Simulation summary

PBEsol predicts that KYIn2Br6 (R3) has a CBM effective mass of 1.69 m₀.